- Ge (001)/MgAu interface: DFT (r2SCAN) interface energy 0.82 J/m²
- ZnO (000-1)/BaSi6 interface: DFT (r2SCAN) interface energy -3.43 J/m²
- Ge (001)/ZrGa interface: DFT (r2SCAN) interface energy 0.03 J/m²
- Si (111)/VCoSi interface: DFT (r2SCAN) interface energy 1.40 J/m²
- α-Ga2O3 (11-20)/YNi interface: DFT (r2SCAN) interface energy -4.21 J/m²
- BAs (110)/Ag interface: DFT (r2SCAN) interface energy 1.44 J/m²
- Si (001)/Sc5Si3 interface, with W segregation: DFT (r2SCAN) interface energy 0.81 J/m²
- Sc5Sn3 on Ge(001): DFT (r2SCAN) interface energy -0.20 J/m²
- Hf2Ga3 on 4H-SiC(000-1): DFT (r2SCAN) interface energy 1.58 J/m²
- Hf2Cu on GaN(000-1): DFT (r2SCAN) interface energy -1.10 J/m²
- BP (001)/NiAs interface: DFT (r2SCAN) interface energy 0.83 J/m²
- Si (001)/Ni3Si interface, with Li segregation: DFT (r2SCAN) interface energy 0.53 J/m²
- VSi2 on Si(111), with segregated Mg: DFT (r2SCAN) interface energy 1.86 J/m²
- β-Ga2O3 (-201)/ZrOs2 interface: DFT (r2SCAN) interface energy -1.06 J/m²
- β-Ga2O3 (001)/ScGa3 interface: DFT (r2SCAN) interface energy -0.23 J/m²
- Ga2AsP (001)/Ti3AlC2 interface: DFT (r2SCAN) interface energy -0.74 J/m²
- WB on SiGe(001): DFT (r2SCAN) interface energy 1.92 J/m²
- Si (110)/VSi2 interface, with Pd segregation: DFT (r2SCAN) interface energy 1.16 J/m²
- AlGaSb2 (110)/ZrGa2 interface: DFT (r2SCAN) interface energy 1.00 J/m²
- ReSi on AlGaN2(000-1): DFT (r2SCAN) interface energy 1.14 J/m²
- Zr2Si on F-terminated diamond(001): DFT (r2SCAN) interface energy -2.01 J/m²
- NbB2 on 4H-SiC(0001): DFT (r2SCAN) interface energy 1.37 J/m²
- NbGe2 on InGaP2(110): DFT (r2SCAN) interface energy 1.05 J/m²
- ZnO (0001)/RuB2 interface: DFT (r2SCAN) interface energy 0.37 J/m²